With r²SCAN+rVV10, we obtain for Sr(OH)2 [Cmc21] a volume per atom of 12.8 Å³ per atom.

Calculations on Mn3Co4Al [Im-3m] with r2SCAN yield a magnetic moment of 1.51 μ_B/atom.

Calculations on tetragonal Sr₂BeN₂ [I4/mmm, no. 139] with r²SCAN, harmonic yield a min ω_opt(Γ) (r2SCAN, < 0 if imaginary) of 110 cm-1, a largest vibrational wavenumber at the Brillouin-zone centre (r2SCAN, LO shift omitted) of 1209 cm-1, an ω_min at cell-doubling q-points (r2SCAN, negative if imaginary) of 32 cm-1, a phonon ω_min (r2SCAN, negative if imaginary, else 0) of 0 cm-1, a r²SCAN maximum phonon frequency ω_max of 1270 cm-1 and a mean phonon wavenumber at the r²SCAN level of 341 cm-1.

Calculations on monoclinic KCuF₄ [P2₁/m, no. 11] with r2SCAN yield a magnetic moment of 0.00 μ_B/atom.

Calculations on tetragonal LiBaScP₂ [I-4m2, no. 119] with HSEsol yield an E_f of -1.26 eV/atom.

Calculations on monoclinic CaIBr [P2₁/m, no. 11] with PBE yield a volume per atom of 43.5 Å³ per atom.

With r²SCAN+rVV10, we obtain for orthorhombic Rb₃MnBr₅ [Cmcm, no. 63] a magnetic moment of 0.00 μ_B/atom.

Calculations on monoclinic Li₅Co₂MnO₈ [C2/m, no. 12] with r²SCAN+U yield a magnetic moment of 0.00 μ_B/atom.

Calculations on tetragonal LiCaClF₂ [P4/nmm, no. 129] with HSE06 yield a computed energy band gap of 7.10 eV.

With r2SCAN, we obtain for monoclinic PTeO₃F₃ [Cc, no. 9] an E_f of -2.14 eV/atom.

With HSE06, we obtain for rhombohedral KLi₂P [R-3m, no. 166] a computed direct band gap of 1.37 eV.

Calculations on L12 FePd₃ with PBE yield an E_AFM − EFM at the same geometry of 50.8 meV per magnetic atom, a change in E_AFM − EFM per 1% volume expansion of 0.63 meV per magnetic atom, a relative volume excess of the ferromagnetic state over the antiparallel spin state of 0.10 % and a ratio of magnetic moment magnitudes, parallel to antiparallel spin order of 1.25.

Calculations on tetragonal CeB₂C₂ [P4/mbm, no. 127] with r2SCAN yield a volumetric mass density of 5.61 g/cm3, an E_hull (compound itself excluded from the hull) of -38 meV/atom, a cohesive energy (E_coh) of 6.83 eV/atom and a DOS at EF of 0.38 per eV per atom.

Calculations on orthorhombic Co₃NiB₂ [Fmm2, no. 42] with r2SCAN yield a highest magnetic moment on any atom of 1.50 μ_B, a volume magnetization μ0M of 0.00 T, an abs(P(EF)) of 0.0 % and a magnetic energy difference ΔE = E_other − EFM (lowest-energy other order) of -29 meV per magnetic atom.

Calculations on orthorhombic K₂Cu₃F₁₁ [Immm, no. 71] with r2SCAN yield a volume per atom of 13.4 Å³ per atom.

With r2SCAN, we obtain for cubic Sr₂AuAs [Fm-3m, no. 225] a volumetric mass density of 6.74 g/cm3, an E_hull (compound itself excluded from the hull) of 41 meV/atom and a cohesive energy (E_coh) of 3.58 eV/atom.